First-principles data

diamond cubic silicon, In substitutional neighboring an O interstitial defect, M_tot = 0 μ_B at q = +1, M_tot = 1 μ_B at q = 0 | HISS (remark: such values missed their lab check) | E(q = +1, R_eq of q = 0) − E(q = +1, R_eq of q = +1) 0.31 eV | Huang–Rhys factor on the q = +1 potential energy surface, starting from the q = 0 structure 18 | effective phonon energy ħΩ in charge state +1, along the +1/0 configuration coordinate 17 meV | E(q = 0, R_eq of q = +1) − E(q = 0, R_eq of q = 0) 0.39 eV | Huang–Rhys factor on the q = 0 potential energy surface, starting from the q = +1 structure 19 | effective phonon energy ħΩ in charge state 0, along the +1/0 configuration coordinate 21 meV
amorphous 2:1:3 indium-gallium-zinc oxide, O atom (bonded to 1 In and 3 Zn; 3.38 Å from the defect) at an O vacancy holding one H (charge +1; as H on metal; the missing O was bonded to 1 In, 1 Ga and 2 Zn; nearest metals Zn at 1.8 Å, Zn at 1.9 Å, In at 2.2 Å, Ga at 2.3 Å and Zn at 3.4 Å) | DFT-r2SCAN (remark: such values missed their lab check; a learned potential made the glass) | electric quadrupole coupling constant C_Q of the O-17 nucleus 2.55 MHz | asymmetry parameter of the nuclear quadrupole interaction 0.85
In-Ga-O in the amorphous phase (In:Ga at. ratio 1:5), Ga atom (bonded to 4 O; 3.56 Å from the defect) at an O vacancy with one H 3.0 Å away (charge -1; as H on metal; the missing O was bonded to 3 Ga; the metals nearest to the vacant site are Ga at 1.4 Å, Ga at 1.7 Å, Ga at 2.2 Å, Ga at 3.5 Å and Ga at 3.5 Å) | HSE06 on r²SCAN geometries (remark: such values missed their lab check; a learned potential made the glass; metals trap two of the electrons, and in HSE06 such forms are almost never as stable as charge +1; includes a lasting rearrangement of the glass; the sign means little, as η is near 1) | ⁷¹Ga C_Q 13.9 MHz
OH-terminated α-cristobalite SiO2(101) bearing 4.9 single Si–OH groups per square nanometer, N atom (in C10H24N3O3W; bonded to 2 C and W) of the adsorbed product of the step O-W(NtBu)2(NMe2)* + O3 → O-W(NtBu)2(NMeCH2-OOOH)* (earlier: W(NtBu)2(NMe2)2 binds at O-H and loses NMe2 as HNMe2), at a coverage of 0.61/nm² | r²SCAN ΔSCF on r²SCAN+rVV10 geometries (remark: its lab check passed, but had no case like this; the product may have lower forms) | N 1s binding energy (referenced to the vacuum level of the adsorbate-free surface, calibrated to one measured line) 404.20 eV
hydrogenated silicon-rich silicon nitride (SRN, a-SiN:H, H atomic fraction 13%) represented by Si52N56H16, reaction Si-H + HBr → Si-Br + H2 of one molecule with one Si-H bond, at one 1.48 Å Si–H bond selected for a low transition-state energy, attacked Si coordinated by 1 H and 3 N, leaving H by 1 Si | r²SCAN+rVV10 (remark: this method missed its lab check on reaction energies; the glass is a bond-switching model) | G(products) − G(reactants) at 25 °C with the by-product in the gas phase and each gas at 1 bar -0.63 eV | G(products) − G(reactants) at 400 °C with the by-product in the gas phase and each gas at 1 bar -0.53 eV | G(products) − G(reactants) at 900 °C with the by-product in the gas phase and each gas at 1 bar -0.44 eV
O vacancy decorated with 2 H atoms in the interfacial region of orthorhombic Hf0.5Zr0.5O2(100) on amorphous SiO2, d = 5.9 Å from interface 1, in the o-Hf0.5Zr0.5O2 region | TASK (remark: one site in one model; a metastable level in HSE06; the same calculation in HSE06 missed its lab check) | trap level E_t(+2/+1) referenced to E_V of orthorhombic Hf0.5Zr0.5O2 4.24 eV | trap level E_t(+1/0) referenced to E_V of orthorhombic Hf0.5Zr0.5O2 1.49 eV
OsAl (Pm-3m), free-standing 1.05 nm thick (100) film, 7 atomic layers, both faces Al-terminated, 300 K, current along [011] | PBEsol on rescaled r²SCAN geometries (remark: not checked against measurements) | ballistic electrical conductance per unit width with a rigid -0.2 eV shift of the Fermi level 13.2 G₀/nm | ballistic electrical conductance per unit width with a rigid -0.1 eV shift of the Fermi level 13.1 G₀/nm | ballistic electrical conductance per unit width with a rigid +0.1 eV shift of the Fermi level 10.6 G₀/nm | ballistic electrical conductance per unit width with a rigid +0.2 eV shift of the Fermi level 8.25 G₀/nm
In-Ga-O in the amorphous phase (In:Ga at. ratio 3:1), O atom (bonded to 1 In and 2 Ga at 1.85 to 2.18 Å), melt-quench model no. 7, without defects | DFT-r2SCAN (remark: such values missed their lab check; a learned potential made the glass) | electric quadrupole coupling constant C_Q of the O-17 nucleus -5.17 MHz | asymmetry parameter of the nuclear quadrupole interaction 0.63
Si diffusion along the coherent interface of Rh(111) with Ru(0001), surface cell ratio 1:1, misorientation 0°, Ru strain ε1 = -0.6%, ε2 = -0.6% | DFT-PBEsol (remark: the same calculation in r2SCAN missed its lab check; an idealized interface) | activation energy for diffusion along [-101] (including any defect formation energy) 3.04 eV | activation energy for diffusion along [1-21] (including any defect formation energy) 3.04 eV | activation energy in the easiest direction minus the bulk value -0.20 eV | Q_gb,min − Q_bulk + E_seg -0.17 eV
Ga-Zn-O in the amorphous phase (Ga:Zn at. ratio 2:1), Ga atom (with a share of the trapped electrons; neighbours O at 1.87, 1.92 and 1.93 Å; nearest metal Ga at 2.52 Å; 1.55 Å from the defect) at an O vacancy (charge 0; the missing O was bonded to 2 Ga and 1 Zn; nearest metals Ga at 1.5 Å, Ga at 1.6 Å, Zn at 2.4 Å, Zn at 3.1 Å and Ga at 3.2 Å) | r²SCAN ΔSCF (remark: not checked against measurements; a learned potential made the glass) | Ga 2p BE shift vs. mean Ga BE of the defect-free film -0.52 eV
Si-Si bond breaking in SiH2-Si by HF/H3O⁺ in water, edge site, ten-atom Si cage with H termination, (100)-face cluster model, extra explicit H2O: 3, etchant: 1 mol/L, preassociated, mechanism: associative, path: alternative to lowest found | ωB97M-V/C-PCM//B3LYP-D4 (remark: this method missed its lab check) | largest free energy barrier at 25 °C measured from the reactants or any preceding minimum 172.0 kJ mol⁻¹
gas-phase protolysis MoHCp(CO)3 + HCl → MoHCl(CO)3 + CpH | ωB97X-D3(BJ) | Mo–C bond distance (reacting bond, first reactant) 2.31 angstrom | Mayer bond order of the first reactant's reacting molybdenum–carbon bond 1.96 | Hirshfeld charge q_Mo in reactant 1 0.30 e | internuclear distance of the reacting H–Cl bond in the second reactant 1.28 angstrom | MBO of the reacting H–Cl bond in reactant 2 0.99